Computed values

Within GGA-PBE, orthorhombic AuSn8Sb [C222] (+0.75% biaxial strain in the (001) plane) is found to have a volume of 28.5 Å³/atom.
Within GGA-PBE, MgSiAs2 [Pna21] is found to have a hole mass (harmonic mean over directions) of 0.274 m_e, a shear modulus (Hill average) of 27.68 GPa, a Young's modulus (Hill average) of 71.66 GPa, a Poisson's ratio (Hill average) of 0.294 and a longitudinal speed of sound in a polycrystal of 5.230 km/s.
Within bond-order (force field), Cd2SeTe [P3m1] (+3% biaxial strain in the (0001) plane, other dimensions held) is found to have an energy relative to the unstrained cell of 17.13 meV/atom and a mean in-plane stress, positive in tension of 2.755 GPa.
tetragonal Ta5Si3 (+1.6% biaxial strain in the (001) plane) was studied in PET-OMat-S (machine-learned potential), where its energy relative to the unstrained cell equals 10.13 meV/atom and its mean in-plane stress, positive in tension equals 6.264 GPa.
Within GGA-PBE, monoclinic MgBiSbSe4 [C2/m] (+2% uniaxial strain along [100], other dimensions held) is found to have a mean distance to the nearest neighbour of 2.703 Å, a shortest distance from Se to its first shell of neighbours of 2.632 Å and a longest distance from Se to its first shell of neighbours of 3.199 Å.
Within GGA-PBEsol, tetragonal Na6AsPSe8 [P-4] (+1.5% biaxial strain in the (001) plane, other dimensions held) is found to have a mean distance to the nearest neighbour of 2.552 Å, a shortest distance from P to its first shell of neighbours of 2.233 Å and a longest distance from P to its first shell of neighbours of 2.233 Å.
rhombohedral AgAu3O2 [R-3m] (-1.5% biaxial strain in the (0001) plane) was studied in GGA-PBEsol, where its electron effective mass equals 0.76 m_e.
cubic HfIn3N4 [Pm-3m] was studied in PET-OMAD-S (machine-learned potential), where its lowest optical phonon at the zone centre (negative if imaginary) equals 89.88 cm⁻¹.
Within LDA, orthorhombic Sn2AsI [Pmc21] (-2.4% uniaxial strain along [001], other dimensions held) is found to have a theoretical band gap of 0.00 eV.
Within r²SCAN+rVV10, antifluorite Mg2Sn is found to have a bulk modulus of 47 GPa. Experimentally, it has a bulk modulus of 41.66 GPa (298 K, adiabatic).
monoclinic In2CuSn [C2/m] (at 0.5 GPa) was studied in GGA-PBEsol, where its volume equals 21.6 Å³/atom.
Within GGA-PBEsol, PdNi [P-6m2] (+0.75% biaxial strain in the (10-10) plane) is found to have a lattice constant c of 4.205 Å, a density of 10.64 g/cm³, a mean distance to the nearest neighbour of 2.602 Å, a shortest distance from Pd to its first shell of neighbours of 2.602 Å, a longest distance from Pd to its first shell of neighbours of 2.681 Å and a strain normal to the (10-10) plane of -0.784 %.
monoclinic YNbO4 [P21/c] was studied in vdW-DF, where its hole mass (harmonic mean over directions) equals 4.591 m_e.
cubic LaAlO3 [Pm-3m] (+2% uniaxial strain along [110], other dimensions held) was studied in HSE06@PBE, where its theoretical band gap equals 4.94 eV. In the lab, unstrained LaAlO3 (perovskite, R-3c) shows a band gap of 5.6 eV.
Within r²SCAN, hexagonal K3Na3CoO4 [P63mc] is found to have a largest spin moment on one atom of 2.550 μB.
Within HSE06, rutile TiO2 [P42/mnm] is found to have a theoretical band gap of 3.26 eV. When it is measured, the band gap is 3.0 eV (rutile, bulk).
W2Mo2SSe7 [Pm] was studied in PBE+D3(BJ), where its volume equals 19.5 Å³/atom.
Mo [Fm-3m] was studied in LAK (remark: doubtful: the cell is unstable against strain in DFT), where its elastic constant C11 equals 29.65 GPa, its elastic constant C12 equals 325.7 GPa and its elastic constant C44 equals -102.2 GPa.
rhombohedral Cd2SnGeO6 [R3] was studied in MACE-MPA-0 (machine-learned potential), where its shear modulus (Hill average) equals 74.51 GPa, its Young's modulus (Hill average) equals 192.3 GPa, its elastic constant C11 equals 298.2 GPa, its elastic constant C12 equals 133.2 GPa, its elastic constant C13 equals 91.94 GPa and its elastic constant C33 equals 192.1 GPa.
Hf3TaTi4Si8 [Pm] was studied in PET-OMat-S (machine-learned potential), where its bulk modulus equals 153 GPa.
Pb2ZrTiO6 [I4/m] (+0.8% biaxial strain in the (001) plane) was studied in GGA-PBEsol, where its strain normal to the (001) plane equals -0.599 %.
Within PBE+D3(BJ), WReSe4 [P-6m2] is found to have a formation energy of -0.31 eV/atom.
hexagonal Cd3BiNAs2 [P-6m2] (at 3 GPa) was studied in PW91, where its theoretical band gap equals 0.00 eV.
Within GGA-PBE, rutile GeO2 [P42/mnm] is found to have an electron effective mass of 0.21 m_e.